Calculated properties

Within r2SCAN ΔSCF, an O atom (neighbours Ga at 1.90 Å (which has 3 O), In at 2.12 Å (5 O), In at 2.12 Å (5 O); 3.16 Å from the defect) at an O vacancy holding one H (charge -1; as H on metal; the missing O was bonded to 2 In and 1 Ga; nearest metals In at 1.9 Å, In at 2.5 Å, Ga at 3.1 Å, Ga at 3.7 Å and Ga at 3.8 Å) in glassy InGaZnO₄ (remark: not checked against measurements; a learned potential made the glass; it may ionize in a larger cell; metals trap two of the electrons, and in HSE06 such forms are almost never as stable as charge +1; without the cell's charged background, about 0.2 eV higher per unit of positive charge) is found to have an O 1s XPS binding energy shift vs. the mean over O atoms in the defect-free film of -0.81 eV.
An O atom (neighbours Ga at 1.92 Å (which has 4 O), In at 2.15 Å (6 O), In at 2.36 Å (6 O), In at 2.39 Å (6 O); 2.35 Å from the defect) at interstitial H (charge -1; as H on metal; nearest metals Ga at 1.5 Å, Ga at 2.5 Å, In at 2.6 Å, In at 3.0 Å and In at 3.1 Å) in amorphous indium gallium zinc oxide with an atomic ratio of In:Ga:Zn = 2:2:1 was studied in HSE06 ΔSCF on r2SCAN geometries (remark: not checked against measurements; a learned potential made the glass; usually not the lowest form at this charge; includes a lasting rearrangement of the glass; without the cell's charged background, about 0.2 eV higher per unit of positive charge), where its O 1s XPS binding energy shift vs. the mean over O atoms in the defect-free film equals -0.22 eV.
Within PBEsol ΔSCF on r2SCAN+rVV10 geometries, an O atom (in C4H12NO3Si; bonded to H and O; donating an H bond to O) of the adsorbed product of the step O-SiMe2(NMe2)* + O3 → O-SiMe(NMe2)(CH2-OOOH)* (earlier: SiMe2(NMe2)2 binds at O-H and loses NMe2 as HNMe2) on α-cristobalite SiO₂(101) slab with single (Q3) silanols at a coverage of 4.9 nm⁻² (coverage 0.61 per nm²) (remark: not checked against measurements; the product may have lower forms; less sure, as electrons probably drifted into a level that the hole pulls down) is found to have an O 1s core-level shift (CLS) from O bonded to O in the free O₃ molecule of -2.31 eV.
Al on Sc's site in cubic Sc2O3 (space group Ia-3) (charge 0, on the Sc site with 6 O at 2.12 Å, atom: O with 1 Al at 1.97 Å and 3 Sc at 2.10 to 2.16 Å, 2.0 Å from the defect) was studied in HSE06 ΔSCF on r2SCAN geometries (remark: such values missed their lab check), where its change in oxygen 1s binding energy from its perfect-crystal value equals -0.03 eV.
An O atom (in C3H6O2; bonded to C, and to Si of the surface) of reacted EtCOOH (inserted into a surface Si-Si bond) on Si(100)-(2×1), with one H on each dimer atom (coverage 0.85 per nm²) was studied in HSE06 ΔSCF on r2SCAN+rVV10 geometries (remark: not checked against measurements; other products may be lower), where its core-level O 1s binding-energy shift (relative to O bonded to C in gaseous EtCOOH) equals -1.76 eV.
Within HSE06 ΔSCF on HSE06+D3(BJ) geometries, an O atom (bonded to 2 Hf at 1.94 to 1.99 Å with an angle of 110°; 0.0 Å from the defect's centre; 1.2 Å into the amorphous HfO2 from the interface) at an O dangling bond (backed by two Hf) (charge -1; 1.2 Å into the amorphous HfO2 from the interface) in a stack of amorphous HfO2 on monolayer WS2 (remark: atoms' shifts narrowly missed their lab check; one small model of the interface) is found to have a core-level shift (CLS) of O 1s from its mean binding energy inside the pristine (defect-free) amorphous HfO₂ of -0.97 eV.
Within HSE06 ΔSCF, the mean line of the regular O atoms inside the amorphous HfO2 in a stack of amorphous HfO₂ film on amorphous InGa₃Zn₂O₈ (remark: one small model of the interface; includes this model's interface dipole) is found to have an O 1s chemical shift from the average binding energy in the bulk-like region of the amorphous InGa₃Zn₂O₈ of -0.86 eV.
Within LAK ΔSCF on r2SCAN geometries, a hydroxyl's O at interstitial H (charge +1) in amorphous indium gallium zinc oxide with an atomic ratio of In:Ga:Zn = 3:1:1 (remark: a learned potential made the glass; without the cell's charged background, about 0.2 eV higher per unit of positive charge; some sites include a lasting rearrangement of the glass) is found to have an O 1s BE shift vs. the defect-free film's O mean (average of 16 sites) of 1.75 eV, a lowest of 16 site-resolved oxygen 1s binding-energy shifts, with the oxygen mean in the defect-free film taken as zero of 0.75 eV and a XPS binding-energy shift of O 1s from the oxygen average in the defect-free film (highest value among 16 sites) of 2.19 eV.